[r²SCAN+rVV10] (101) surface of α-cristobalite SiO2 with 4.9 Q³ silanols/nm², band of the O-H stretch of OH bonded to Si (one mode per cell) at the reacting site before the step O-SiH2I* + H2O → O-SiH2(OH)* + HI (earlier: SiH2I2 binds at O-H and loses I as HI), 1.6 nm² cell (remark: not checked against measurements): infrared intensity (per cell, field normal to the surface) = 38 km/mol